First-principles data

Crystal	Functional	Shortest bond from adsorbate C to surface Ru [Å]	Longest C-C bond length within the adsorbate [Å]
CH3C(C)CCH3 adsorbed on Ru(0001)	rev-vdW-DF2	1.98	1.51